DFT results

We ran hybrid DFT (HSE06) on a Zn atom (bonded to 4 O at 1.86 to 2.02 Å; 2.0 Å from the defect's centre; 1.9 Å into the amorphous In3GaZn2O8 from the interface) at N on O's site with added H (charge +5; spin moment 1 μB; 1.8 Å into the amorphous In3GaZn2O8 from the interface) in a stack of a-HfO₂ on a-In₃GaZn₂O₈ (remark: one small model of the interface; includes a wider rearrangement of the stack; atoms move off their sites) and found that its net charge on Zn from ground-state IAO population analysis is 1.52 e. When a Zn atom (bonded to 3 O at 1.85 to 1.99 Å; 3.9 Å from the defect's centre; 0.4 Å into the amorphous InGaZnO4 from the interface) at N on O's site with added H (charge +6; 3.7 Å into the amorphous InGaZnO4 from the interface) in a stack of amorphous Al2O3 on amorphous InGaZnO4 is calculated with hybrid DFT (HSE06) (remark: one small model of the interface; includes a wider rearrangement of the stack; an unsure alignment; atoms move off their sites), the net charge on Zn from ground-state IAO population analysis is 1.53 e.